Simulation summary

Q: What does r²SCAN+rVV10 give for Cs2CuAmBr6 (space group No. 225)?
A: The nearest neighbours (Cu–Br) is 2.62 Å, the nearest neighbours (Am–Br) is 2.86 Å and the nearest neighbours (Cs–Br) is 3.88 Å.

Task: estimate the r²SCAN result for PtCu4Zn5 (space group No. 123).
Answer: nearest neighbours (Cu–Zn) 2.52 Å and nearest neighbours (Pt–Zn) 2.65 Å

Q: What does r²SCAN give for Cu2Ag7 (space group No. 139)?
A: The nearest neighbours (Cu–Ag) is 2.68 Å and the nearest neighbours (Ag–Ag) is 2.89 Å.

Task: estimate the r²SCAN+U+rVV10 result for TlNiSbCl6 (space group P312).
Answer: nearest neighbours (Ni–Cl) 2.42 Å, nearest neighbours (Sb–Cl) 2.66 Å and nearest neighbours (Tl–Cl) 3.14 Å

Task: estimate the r²SCAN+rVV10 result for Mn3Si2Te6 (space group No. 163).
Answer: nearest neighbours (Si–Si) 2.36 Å, nearest neighbours (Si–Te) 2.52 Å and nearest neighbours (Mn–Te) 2.87 Å

Q: What does r²SCAN give for K2BiWO4(PO4) (space group Ibca)?
A: The nearest neighbours (P–O) is 1.54 Å, the nearest neighbours (W–O) is 1.77 Å, the nearest neighbours (Bi–O) is 2.36 Å and the nearest neighbours (K–O) is 2.67 Å.

Task: estimate the r²SCAN+rVV10 result for C18H15NO3 (space group No. 2).
Answer: nearest neighbours (C–H) 1.08 Å, nearest neighbours (C–O) 1.23 Å, nearest neighbours (C–N) 1.33 Å and nearest neighbours (C–C) 1.38 Å

Q: What does r²SCAN give for Ti4AlAsN2 (space group P-6m2)?
A: The nearest neighbours (Ti–N) is 2.09 Å, the nearest neighbours (Ti–As) is 2.57 Å and the nearest neighbours (Ti–Al) is 2.84 Å.

Task: estimate the r²SCAN result for Ca3GaN3 (space group No. 63).
Answer: nearest neighbours (Ga–N) 1.88 Å and nearest neighbours (Ca–N) 2.30 Å

Task: estimate the r²SCAN result for Zr2TaNi (space group No. 123).
Answer: nearest neighbours (Zr–Ni) 2.78 Å and nearest neighbours (Zr–Ta) 3.05 Å

Q: What does r²SCAN+rVV10 give for Cs2PuCl4 (space group No. 139)?
A: The nearest neighbours (Pu–Cl) is 2.77 Å and the nearest neighbours (Cs–Cl) is 3.38 Å.

Q: What does r²SCAN give for Ga3Ge (space group No. 194)?
A: The nearest neighbours (Ga–Ga) is 2.92 Å and the nearest neighbours (Ga–Ge) is 2.92 Å.

Q: What does r²SCAN give for SrCd2UO6 (space group No. 146)?
A: The nearest neighbours (U–O) is 2.09 Å, the nearest neighbours (Cd–O) is 2.22 Å and the nearest neighbours (Sr–O) is 2.42 Å.

Task: estimate the r²SCAN result for Ru3Ir (space group No. 194).
Answer: nearest neighbours (Ru–Ru) 2.65 Å and nearest neighbours (Ru–Ir) 2.66 Å

Task: estimate the r²SCAN+U result for MnPdO4 (space group No. 14).
Answer: nearest neighbours (Mn–O) 1.87 Å and nearest neighbours (Pd–O) 1.96 Å

Q: What does r²SCAN+rVV10 give for Na4Si2Te5 (space group No. 2)?
A: The nearest neighbours (Si–Si) is 2.35 Å, the nearest neighbours (Si–Te) is 2.49 Å and the nearest neighbours (Na–Te) is 3.11 Å.